Simulation summary

Within r2SCAN+U, FeWO<sub>4</sub> in Cmmm, orthorhombic is found to have an energy above hull of 79 meV/atom and a density of 7.67 g/cm³. Experiment gives FeWO4 (ferberite, P2/c) a density of 7.6 g/cm³.
C<sub>12</sub>H<sub>36</sub>I<sub>4</sub>O<sub>6</sub>S<sub>6</sub>Zn in R-3, rhombohedral was studied in r2SCAN+rVV10, where its mean Bader basin volume (Zn) equals 8.8 Å³, its mean Bader basin volume (H) equals 6.2 Å³, its mean Bader basin volume (C) equals 11.1 Å³, its mean Bader basin volume (O) equals 15.4 Å³, its mean Bader basin volume (S) equals 15.6 Å³ and its mean Bader basin volume (I) equals 48.0 Å³.